Computed values

According to r²SCAN+D3(BJ), Sn at the Ga position (site 3 of 3) in InGa3Se4 (P3m1) (16.7% Sn) (remark: doubtful) has a net spin moment of the cell of 0.011 μB and a largest spin moment on one atom of 0.001 μB.
According to DFT-LDA, BaAl2 (Fd-3m) has a density of states within about 0.4 eV of the Fermi level of 0.516 states/eV per atom.
At the vdW-DF-C09 level, Ca2ZnWO6 (P21/c) (remark: doubtful) shows a mean electron mass of 1.36 electron masses.
At the GGA-PBEsol level, the (10-10) face of TaNbC2 (R-3m) (3.6 Å film) shows a density of states within about 0.2 eV of the Fermi level of 0.485 states/eV per atom.
According to GGA-PBEsol, the (010) surface of TaW3Si8 (Cmmm) (11.8 Å film) has a work function of 4.45 eV.
According to MS2, BiSbSTe2 (R3m) has a calculated band gap of 0.44 eV.
According to PBE0@PBE, a nanosheet of Hf2S3Se (Cm) (1 layer) has an ionization potential of 6.91 eV.
According to GGA-PBEsol, the (110) surface of Li3Cd (Fm-3m) (9.3 Å film) (remark: doubtful) has a mean distance to the nearest neighbour of 2.800 Å.
At the r²SCAN+rVV10 level, a neutral Se vacancy (site 3 of 4) in WMoSe2S2 (P3m1) (36-atom cell) shows a mean outward shift of the defect site's first shell of neighbours of -0.036 Å and a largest shift of a host atom of 0.037 Å.
According to GGA-PBE, HfTaC2 (P4/mmm) has a density of states within about 0.2 eV of the Fermi level of 0.265 states/eV per atom and a mean Fermi velocity of 8.086 10⁵ m/s.
According to GGA-PBEsol, the (0001) face of Mn3Fe4 (R-3m) (5.6 Å film) (remark: doubtful) has a work function of 4.05 eV.
At the GGA-PBE level, a neutral Ge vacancy in Pt4SiGe (Cmmm) (24-atom cell) shows a density of states within about 0.4 eV of the Fermi level of 0.349 states/eV per atom.
At the HSE06 hybrid DFT level, the (001) face of OsSbS (P2_1/c) (8.7 Å film) shows a calculated band gap of 0.00 eV. Experimentally, bulk OsSbS (P21/c) has a band gap of 1.2 eV (thermal gap, from data above 700 K, resistivity vs temperature).
At the DFT-LDA level, a nanosheet of Sc2BiSbSe4Te2 (Cm) (1 layer) (remark: doubtful) shows an ionization potential of 4.73 eV.
At the PBE+D3(BJ) level, a neutral Hf vacancy (site 3 of 3) in Hf3ZrSe8 (P2/m) (24-atom cell) (remark: doubtful: the moment doesn't fit the electron count, so bands are partly filled on this k-mesh) shows a net spin moment of the cell of 1.165 μB and a largest spin moment on one atom of 0.117 μB.
At the DFT-LDA level, the (11-20) face of O3-potassium chromium disulfide (7.2 Å film) (remark: doubtful: it includes the strain energy of another functional's geometry) shows a surface energy of 0.79 J/m².
At the GGA-PBE level, a neutral In vacancy in InAl3N4 (P3m1) (32-atom cell) shows a mean outward shift of the defect site's first shell of neighbours of 0.087 Å and a largest shift of a host atom of 0.214 Å.
According to WC, AlGaP2 (Cm) (remark: doubtful) has a mean electron mass of 0.35 electron masses.
At the RPBE level, a neutral Ba vacancy in BaS2 (barium disulfide) (C2/c) (24-atom cell) shows a net spin moment of the cell of 1.966 μB and a largest spin moment on one atom of 0.125 μB.
At the PBE+D3(BJ) level, the (110) face of alpha-copper indium diselenide (8.3 Å film) shows an electron affinity of 4.42 eV. In experiments on CuInSe2 (I-42d), the electron affinity is 4.6 eV.
At the GGA-PBEsol level, a neutral Ga vacancy in MnPtGa (P6_3/mmc) (36-atom cell) (remark: doubtful) shows a net spin moment of the cell of 41.56 μB.
At the r2SCAN meta-GGA level, Zr at the Li position in LiMg7 (P-6m2) (11.1% Zr) shows a lattice constant a of 6.343 Å, a lattice constant c of 5.100 Å, a mean distance from the doped site to its 12 nearest neighbours of 3.155 Å and a change in volume per atom of 0.356 %.
According to PBE+D3, the (11-20) face of LaAgO2 (R-3m) (7.6 Å film) has an ionization potential of 4.19 eV.
At the GGA-PBE level, Li3Sc (Pm-3m) shows a density of states within about 0.4 eV of the Fermi level of 1.257 states/eV per atom, a shear modulus (Hill average) of 5.72 GPa, a Young's modulus (Hill average) of 15.79 GPa and a Poisson's ratio (Hill average) of 0.380.